- one Li atom on free-standing monolayer h-BN with a 21.8° tilt boundary of pentagons and heptagons, with N-N bonds, where it lands from above: r2SCAN+rVV10 (remark: this method missed its lab check) vertical displacement from the sheet midplane, upward positive 2.13 Å